1. intermetallic Ti3Pt4 (I4/mmm, #139): vdW-DF-cx ΔHf -0.82 eV atom⁻¹